First-principles data

the aqueous cleavage of the Si-O bond of Si(OPO(OH)2)(OSiH3)2-OSiH3 (a cluster model of SiO2) by H3PO4 (3 further explicit waters, etchant at 1 mol/L, an alternative to the lowest path found, associative path) was studied in ωB97M-V/C-PCM//B3LYP-D4 (remark: this method missed its lab check), where its Gibbs energy barrier at 25 °C (largest rise from the reactants or any minimum reached first) equals 59.9 kJ/mol. Within PBE0-D3(BJ)/SMD//B3LYP-D4, the H₃O⁺-assisted aqueous reaction of HF with the low-k SiOCH model cluster Si(OH)F₂-CH₃ that breaks the Si–C bond (3 extra explicit H2O, [preassociated etchant] = 1 M, associative mechanism) (remark: this method missed its lab check) is found to have a Gibbs energy barrier at 25 °C (largest rise from the reactants or any minimum reached first) of 149.1 kJ/mol and a log10 of the Eyring rate per bond in s⁻¹ (25 °C, 1 mol/L of preassociated etchant) of -13.3. the aqueous cleavage of the Si-H bond of Si(SiH3)(SnH3)(OH)-H (a cluster model of SiGeSn) by F⁻ (3 further explicit waters, etchant at 1 mol/L, associative path) was studied in PBE0-D3(BJ)/SMD//B3LYP-D4 (remark: this method missed its lab check), where its Gibbs energy barrier at 25 °C (largest rise from the reactants or any minimum reached first) equals 78.6 kJ/mol and its log10 of the Eyring rate per bond in s⁻¹ (25 °C, 1 mol/L of etchant) equals -1.0. Within ωB97M-V/C-PCM//B3LYP-D4, cleavage of the Si–C bond in Si(OH)₃-CH₃, a molecular model of low-k organosilicate glass, by aqueous HF (no further explicit waters, etchant at 1 mol/L, an alternative to the lowest path found, direct path with no adduct) (remark: this method missed its lab check) is found to have a Gibbs energy barrier at 25 °C (largest rise from the reactants or any minimum reached first) of 172.6 kJ/mol. the Si-Si bond oxidation of SiH₃-SiH₃ (silicon cluster model) by H₂O₂ in aqueous solution (no further explicit waters, etchant at 1 mol/L, one-step oxidation) was studied in ωB97M-V/C-PCM//B3LYP-D4 (remark: this method missed its lab check), where its Gibbs energy barrier at 25 °C (largest rise from the reactants or any minimum reached first) equals 170.6 kJ/mol and its log10 of the Eyring rate per bond in s⁻¹ (25 °C, 1 mol/L of etchant) equals -17.1. aqueous Ge–N bond cleavage by HF and H₃O⁺ in the GeF₃-NH₂ cluster model of an oxidized germanium nitride surface (3 extra explicit H2O, [preassociated etchant] = 1 M, associative mechanism) was studied in PBE0-D3(BJ)/SMD//B3LYP-D4 (remark: this method missed its lab check), where its Gibbs energy barrier at 25 °C (largest rise from the reactants or any minimum reached first) equals 98.4 kJ/mol and its log10 of the Eyring rate per bond in s⁻¹ (25 °C, 1 mol/L of preassociated etchant) equals -4.4. the aqueous cleavage of the Ti-O bond of Ti(OH)3-OTi(OH)3 (a cluster model of TiO2) by acetic acid (3 further explicit waters, etchant at 1 mol/L, a path on which the metal first binds the new group) was studied in ωB97M-V/SMD//B3LYP-D4 (remark: this method missed its lab check; rough, as its top isn't a saddle; B3LYP-D4 and ωB97M-V disagree, so the saddle may be misplaced; the metal has fewer neighbors than in many solids, so may react far more easily than its film; the metal may hold too few waters; ωB97M-V's barriers on metals are below measured ones; forms with a further bridge, which can be much lower, were left out), where its Gibbs energy barrier at 25 °C (largest rise from the reactants or any minimum reached first, even off the path) equals 47.3 kJ/mol and its log10 of the Eyring rate per bond in s⁻¹ (25 °C, 1 mol/L of etchant) equals 4.5. the aqueous cleavage of the Ge-Ge bond of Ge(OH)-Ge at a corner of a ten-atom cage cut from germanium and capped with H, as on a (111) face (a cluster model of germanium) by HF (3 further explicit waters, etchant at 1 mol/L, associative path) was studied in r2SCAN-D4/SMD//B3LYP-D4 (remark: this method missed its lab check; rough, as its top isn't a saddle; ωB97M-V's barriers for Ge and SiGe are far above those from measured etch rates), where its Gibbs energy barrier at 25 °C (largest rise from the reactants or any minimum reached first) equals 130.1 kJ/mol and its log10 of the Eyring rate per bond in s⁻¹ (25 °C, 1 mol/L of etchant) equals -10.0. Within LC-ωPBE-D3(BJ)/SMD//B3LYP-D4, Si–Si oxidation by ClO⁻(aq) in silicon modeled as the SiH(OH)₂-SiH₃ cluster (extra explicit H2O: 3, etchant: 1 mol/L, reaction type: multistep oxidation) (remark: this method missed its lab check; only the oxidant's O transfer was searched, and its Cl transfer may be much faster) is found to have a Gibbs energy barrier at 25 °C (largest rise from the reactants or any minimum reached first) of 58.7 kJ/mol and a log10 of the Eyring rate per bond in s⁻¹ (25 °C, 1 mol/L of etchant) of 2.5. the aqueous cleavage of the Si-O bond of Si(OH)3-OC2H5 (a cluster model of deposited SiO2) by HF with H3O⁺ (3 further explicit waters, etchant at 1 mol/L, its parts already together, associative path) was studied in PBE0-D3(BJ)/SMD//B3LYP-D4 (remark: this method missed its lab check), where its Gibbs energy barrier at 25 °C (largest rise from the reactants or any minimum reached first) equals 63.5 kJ/mol and its log10 of the Eyring rate per bond in s⁻¹ (25 °C, 1 mol/L of preassociated etchant) equals 1.7. Within r2SCAN-D4/SMD//B3LYP-D4, the aqueous silicon nitride etch step in which water breaks the Si-N bond of the model cluster SiF₃-N(SiH₃)₂ with the help of F⁻ (3 extra explicit H2O, [etchant] = 1 M, associative pathway) (remark: this method missed its lab check; another of the molecules may react from a side branch more easily; ωB97M-V's Si-N barriers are far below those from measured etch rates) is found to have a Gibbs energy barrier at 25 °C (largest rise from the reactants or any minimum reached first) of 55.1 kJ/mol. the aqueous oxidation of the Si-Sb bond of SiH2(OH)-SbH2 (a cluster model of antimony-doped silicon) by H2O2 with HF (3 further explicit waters, etchant at 1 mol/L, its parts already together, a second alternative to the lowest path found, multistep oxidation) was studied in r2SCAN-D4/SMD//B3LYP-D4 (remark: this method missed its lab check), where its Gibbs energy barrier at 25 °C (largest rise from the reactants or any minimum reached first) equals 60.5 kJ/mol. Within r2SCAN-D4/SMD//B3LYP-D4, Ge–O bond cleavage in Ge(OH)₃-OSiH₃ (a cluster model of SiGe oxide) by aqueous HF₂⁻ (6 extra explicit H2O, [etchant] = 1 M, associative pathway) (remark: this method missed its lab check) is found to have a Gibbs energy barrier at 25 °C (largest rise from the reactants or any minimum reached first) of 33.9 kJ/mol and a log10 of the Eyring rate per bond in s⁻¹ (25 °C, 1 mol/L of etchant) of 6.9. Within ωB97M-V/C-PCM//B3LYP-D4, the aqueous cleavage of the Zn-O bond of Zn(OH)(H2O)2-OZn(OH)(H2O)2 (a cluster model of an oxide of In, Ga, Zn or Sn, such as IGZO or ITO) by acetic acid (pathway other than the lowest located, new ligand first coordinates at the metal center, 3 additional waters treated explicitly, 1 molar etchant) (remark: this method missed its lab check; the metal has fewer neighbors than in many solids, so may react far more easily than its film; the metal may hold too few waters; ωB97M-V's barriers on metals are below measured ones; forms with a further bridge, which can be much lower, were left out) is found to have a Gibbs energy barrier at 25 °C (largest rise from the reactants or any minimum reached first) of 39.9 kJ/mol. Within r2SCAN-D4/SMD//B3LYP-D4, silicon oxidation by aqueous H₂O₂ in the cluster approximation (Si-Si bond of Si(SiH₃)(OH)₂-SiH₃) (extra explicit H2O: 4, etchant: 1 mol/L, reaction type: multistep oxidation) (remark: this method missed its lab check) is found to have a Gibbs energy barrier at 25 °C (largest rise from the reactants or any minimum reached first) of 58.9 kJ/mol and a log10 of the Eyring rate per bond in s⁻¹ (25 °C, 1 mol/L of etchant) of 2.5. the aqueous cleavage of the Si-O bond of Si(OH)2-O in the ring Si(OH)2O(SiH2O)2 (a cluster model of strained SiO2) by H2PO4⁻ (3 further explicit waters, etchant at 1 mol/L, associative path) was studied in LC-ωPBE-D3(BJ)/SMD//B3LYP-D4 (remark: this method missed its lab check), where its Gibbs energy barrier at 25 °C (largest rise from the reactants or any minimum reached first) equals 56.7 kJ/mol and its log10 of the Eyring rate per bond in s⁻¹ (25 °C, 1 mol/L of etchant) equals 2.9. cleavage of the Si-O bond at Si(CH₃)₂-O by the HF₂⁻ anion in water, low-κ organosilicate ring model Si(CH₃)₂O(SiH₂O)₂ (3 extra explicit H2O, [etchant] = 1 M, associative pathway) was studied in ωB97M-V/SMD//B3LYP-D4 (remark: this method missed its lab check), where its Gibbs energy barrier at 25 °C (largest rise from the reactants or any minimum reached first) equals 87.0 kJ/mol, its log10 of the Eyring rate per bond in s⁻¹ (25 °C, 1 mol/L of etchant) equals -2.5 and its log10 of the second-order Eyring rate constant per bond in L mol⁻¹ s⁻¹ (25 °C, dilute limit) equals -2.5. the aqueous cleavage of the Si-O bond of Si(CH2Cl)(CH3)2-OSiH3 (a cluster model of a silylated oxide or low-k film) by water (3 further explicit waters, in pure water, associative path) was studied in PBE0-D3(BJ)/SMD//B3LYP-D4 (remark: this method missed its lab check), where its Gibbs energy barrier at 25 °C (largest rise from the reactants or any minimum reached first) equals 129.7 kJ/mol and its log10 of the Eyring rate per bond in s⁻¹ (25 °C, in pure water) equals -9.9. the aqueous cleavage of the In-Sb bond of InCl2(H2O)-SbH2 (a cluster model of InSb) by HF (3 further explicit waters, etchant at 1 mol/L, an alternative to the lowest path found, a path on which the metal first binds the new group) was studied in PBE0-D3(BJ)/SMD//B3LYP-D4 (remark: this method missed its lab check; the vibrations don't confirm a saddle; the metal has fewer neighbors than in many solids, so may react far more easily than its film; the metal may hold too few waters; ωB97M-V's barriers on metals are below measured ones), where its Gibbs energy barrier at 25 °C (largest rise from the reactants or any minimum reached first) equals 113.9 kJ/mol. Si-Si scission by HF(aq) (Si model cluster: SiH₂(SiH₃)-SiH₃) (reactants plus 4 explicit H2O, etchant conc. 1 M, direct non-adduct route) was studied in r2SCAN-D4/SMD//B3LYP-D4 (remark: this method missed its lab check), where its Gibbs energy barrier at 25 °C (largest rise from the reactants or any minimum reached first) equals 106.0 kJ/mol and its log10 of the Eyring rate per bond in s⁻¹ (25 °C, 1 mol/L of etchant) equals -5.8. Within r2SCAN-D4/SMD//B3LYP-D4, the Si(OH)-Si bond at a vertex of a ten-atom silicon cage with H caps, as on Si(111), under aqueous H₂O₂/NH₃ oxidation (+3 explicit H2O, [preassociated etchant] = 1 M, stepwise oxidation) (remark: this method missed its lab check; rough, as its top isn't a saddle) is found to have a Gibbs energy barrier at 25 °C (largest rise from the reactants or any minimum reached first) of 67.8 kJ/mol and a log10 of the Eyring rate per bond in s⁻¹ (25 °C, 1 mol/L of preassociated etchant) of 0.9. the reaction of Si(OH)F₂-NHSiH₃ (cluster model of silicon nitride) with HO₂⁻ in water that cleaves the Si-N bond of the cluster while leaving the O-O bond of HO₂⁻ intact (3 extra explicit H2O, [etchant] = 1 M, associative pathway) was studied in LC-ωPBE-D3(BJ)/SMD//B3LYP-D4 (remark: this method missed its lab check; a deeper minimum may come first, from which it would be higher; ωB97M-V's Si-N barriers are far below those from measured etch rates), where its Gibbs energy barrier at 25 °C (largest rise from the reactants or any minimum reached first) equals 45.3 kJ/mol and its log10 of the Eyring rate per bond in s⁻¹ (25 °C, 1 mol/L of etchant) equals 4.9. the aqueous cleavage of the Si-Si bond of SiF3-SiH2PH2 (a cluster model of phosphorus-doped silicon) by OH⁻ (3 further explicit waters, etchant at 1 mol/L, associative path) was studied in LC-ωPBE-D3(BJ)/SMD//B3LYP-D4 (remark: this method missed its lab check), where its Gibbs energy barrier at 25 °C (largest rise from the reactants or any minimum reached first) equals 85.5 kJ/mol and its log10 of the Eyring rate per bond in s⁻¹ (25 °C, 1 mol/L of etchant) equals -2.2. Within r2SCAN-D4/SMD//B3LYP-D4, the aqueous cleavage of the Si-O bond of Si(OCH3)2(CH=CH2)-OCH3 by acid hydrolysis with H3O⁺ (plus 3 explicit H2O, etchant conc. 1 M, proceeding associatively on a path other than the lowest found) (remark: this method missed its lab check; probably too high, as the hydronium must stay beside the bond) is found to have a Gibbs energy barrier at 25 °C (largest rise from the reactants or any minimum reached first) of 78.8 kJ/mol.